We ran B3LYP-D4/C-PCM on the breaking of the silicon-silicon bond in Si(OH)3-SiH(SiH3)2 (a molecular model of silicon) by the HF2⁻ ion in water (3 further explicit waters, etchant at 1 mol/L, associative path) (remark: this method missed its lab check) and found that its ΔG at 25 °C from the lower to the upper of the two points defining the ωB97M-V barrier is 53.4 kJ mol⁻¹.
When the aqueous cleavage of the Si-C bond of Si(OH)-CH2 at a corner of the cage Si4(CH2)6, whose other corners bear H (a cluster model of SiC) by water (3 further explicit waters, in pure water, dissociative path) is calculated with B3LYP-D4/C-PCM (remark: this method missed its lab check), the ΔG at 25 °C from the lower to the upper of the two points defining the ωB97M-V barrier is 199.1 kJ mol⁻¹.
We ran B3LYP-D4/C-PCM on Si-Si scission by HF(aq) (Si model cluster: Si(SiH3)(OH)2-SiH3) (no further explicit waters, etchant at 1 mol/L, direct path with no adduct) (remark: this method missed its lab check) and found that its ΔG at 25 °C from the lower to the upper of the two points defining the ωB97M-V barrier is 155.3 kJ mol⁻¹.
We ran B3LYP-D4/C-PCM on aqueous-phase scission of the yttrium–oxygen bond in Y(OH)2(H2O)-OY(OH)2(H2O) (a molecular model for Y2O3) by H3PO4 (3 further explicit waters, etchant at 1 mol/L, a path on which the metal first binds the new group) (remark: this method missed its lab check; the metal has fewer neighbors than in many solids, so may react far more easily than its film; the metal may hold too few waters; ωB97M-V's barriers on metals are below measured ones; forms with a further bridge, which can be much lower, were left out) and found that its ΔG at 25 °C from the lower to the upper of the two points defining the ωB97M-V barrier is 54.1 kJ mol⁻¹.
When the reaction in which Br2 in water oxidizes the gallium–antimony bond of the GaSb model cluster Ga(OH)2(H2O)-SbH2 (3 further explicit waters, etchant at 1 mol/L, multistep oxidation) is calculated with B3LYP-D4/C-PCM (remark: this method missed its lab check; a lower path may exist; a deeper minimum may come first, from which it would be higher; rough, as its top isn't a saddle; the metal has fewer neighbors than in many solids, so may react far more easily than its film; the metal may hold too few waters; ωB97M-V's barriers on metals are below measured ones), the ΔG at 25 °C from the lower to the upper of the two points defining the ωB97M-V barrier is 14.4 kJ mol⁻¹.
We ran B3LYP-D4/C-PCM on the aqueous cleavage of the Ge-Si bond of GeH3-SiH3 (a cluster model of SiGe) by water (helped by NH3) (3 further explicit waters, etchant at 1 mol/L, direct path with no adduct) (remark: this method missed its lab check; rough, as its top isn't a saddle; ωB97M-V's barriers for Ge and SiGe are far above those from measured etch rates) and found that its ΔG at 25 °C from the lower to the upper of the two points defining the ωB97M-V barrier is 162.2 kJ mol⁻¹.
When the aqueous oxidation of the Ge-Ge bond of GeH(OH)2-GeH3 (a cluster model of germanium) by H2O2 with HCl (3 further explicit waters, etchant at 1 mol/L, its parts already together, multistep oxidation) is calculated with B3LYP-D4/C-PCM (remark: this method missed its lab check; B3LYP-D4 and ωB97M-V disagree, so the saddle may be misplaced; ωB97M-V's barriers for Ge and SiGe are far above those from measured etch rates), the ΔG at 25 °C from the lower to the upper of the two points defining the ωB97M-V barrier is 105.0 kJ mol⁻¹.
We ran B3LYP-D4/C-PCM on the Si(SiH3)F2-SiH3 + HO2⁻ reaction in water (Si–Si bond oxidation, silicon cluster model) (1 further explicit water, etchant at 1 mol/L, multistep oxidation) (remark: this method missed its lab check; with so few waters the barrier may be far off) and found that its ΔG at 25 °C from the lower to the upper of the two points defining the ωB97M-V barrier is 14.4 kJ mol⁻¹.